Computed values

formula  space group  case  theory  remark  work function [eV]
(311) α-Po surface  -  5.0 Å slab  hybrid DFT (HSE06)  -  5.0
(112̄0) ordered Sr₀.₅Ca₀.₅Si₂ surface  P3̄m1  5.9 Å slab  hybrid DFT (HSE06)  doubtful: this k-mesh is coarse for a metal  3.8
(112̄0) BaPdP surface  P6̄m2  10.4 Å slab  optPBE-vdW  -  3.3
CaMg₂Cu₄  -  (100) film, thickness: approx. 8 Å, indexing: ordered cell, substitution: Ag for outermost Cu  DFT (PBEsol)  -  4.1
KOsOBr₄  -  Ba-on-K substitution in a sheet, substitution level 1/4  rMGGAC  -  6.7
VB₂  -  (10-11) film, around 8 angstroms thick, outermost vanadium swapped out for hafnium  DFT (r2SCAN)  -  3.7
(112̄0) TaVMoC₂ surface  R3m  9.1 Å slab  DFT (PBEsol)  -  4.0
(100) RuCoNi surface  I4mm  10.2 Å slab  r²SCAN+rVV10  -  4.6
Pu2Ni2Sn  P4/mbm  (100) surface, 10.5 Å film  optPBE-vdW  not the ground state  3.2
(010) HfRh₆Al₅ surface  Cmmm  18.9 Å slab  SOGGA  -  5.0
TiCo₂Si  -  (110) film, around 8 angstroms thick, outermost cobalt swapped out for rhodium  SOGGA  -  4.4
Ag8Sn3  C2/m  (100) surface, 4.5 Å film  TASK  -  3.8
(101̄0) RhZn₂Al₆ surface  P6̄2m  6.1 Å slab  hybrid DFT (HSE06)  -  4.4
(001) CoCr₂Se₄ surface  C2/m  5.4 Å slab  DFT (PBEsol)  -  5.1
LaZn₂As₂  -  (10-11) film, approximately 10 Å thick, indexed in the unit cell of the ordered structure  WC  -  3.3
(101̄0) TiCu₃Al₂ surface  P6₃/mmc  7.1 Å slab  hybrid DFT (HSE06)  -  4.2
TiSnSe₄  C2/m  sheet, N = 4 layers  DFT (LDA)  -  6.0
Sc2Ni6Si  -  (100) film, about 8 Å thick (on the ordered crystal's own axes), with Co for the outermost Ni  DFT (PBEsol)  -  4.2
(010) PtPdTe₂Se₂ surface  Pc  19.6 Å slab  DFT (PBEsol)  -  4.6
TiCr₂  -  (10-10) film, around 8 angstroms thick, outermost chromium swapped out for iron  DFT (PBEsol)  -  4.1
TiSe₂  R3̄m  sheet, N = 2 layers  rVV10  doubtful  5.5
(101̄0) Mg₆PtGa₂ surface  P6̄2m  6.7 Å slab  hybrid DFT (HSE06)  -  4.1
(100) ordered CdS₀.₂Se₀.₈ surface  Immm  7.9 Å slab  DFT (LDA)  -  5.2
Ba2CuO4  I4/mmm  (001) surface, 19.1 Å film  hybrid DFT (HSE06)  doubtful  3.6